Simulation summary

| formula | symmetry | functional | result |
|---|---|---|---|
| La3Rh8Au | R-3m | DFT (r2SCAN) | Vzz(Au) -35.7 ×10²¹ V/m²; η of the EFG at Au 0.00; magnitude of e²qQ/h at the Au site 472 MHz; highest Au NQR frequency 236 MHz |
| PtTi6Te2 | P-62m, #189 | DFT (r2SCAN) | Vzz(Pt) 21.1 ×10²¹ V/m²; η of the EFG at Pt 0.00; Vzz(Te) -2.05 ×10²¹ V/m² |
| C6H18FeHgN4Sb2Se5 | P-1 | r²SCAN+rVV10 | Vzz(Hg) 22.9 ×10²¹ V/m²; η of the EFG at Hg 0.53; magnitude of e²qQ/h at the Hg site 214 MHz; highest Hg NQR frequency 112 MHz |
| Hg2B12H12 | P2_1/c, #14 | DFT (r2SCAN) | Vzz(Hg) -56.5 ×10²¹ V/m²; η of the EFG at Hg 0.19; magnitude of e²qQ/h at the Hg site 528 MHz; highest Hg NQR frequency 266 MHz |